Q: What does r2SCAN+rVV10 give for BaAg2SnSe2S2 in C2 (at 300 K)?
A: The lattice thermal conductivity is 0.58 W/m·K, the monoisotopic lattice thermal conductivity is 0.59 W/m·K, the polycrystalline lattice thermal conductivity (100 nm grain size) is 0.50 W/m·K, the lattice thermal diffusivity is 0.39 mm²/s, the isochoric heat capacity Cv is 1.50 MJ/(m³ K) and the C_v-weighted anharmonic phonon linewidth as % of frequency is 6.3.

Q: What does r2SCAN+rVV10 give for Ca2GeBr6 in P-31m (at 300 K)?
A: The lattice thermal conductivity is 1.4 W/m·K, the monoisotopic lattice thermal conductivity is 1.4 W/m·K, the polycrystalline lattice thermal conductivity (100 nm grain size) is 1.1 W/m·K, the lattice thermal diffusivity is 1.1 mm²/s, the isochoric heat capacity Cv is 1.29 MJ/(m³ K) and the C_v-weighted anharmonic phonon linewidth as % of frequency is 3.9.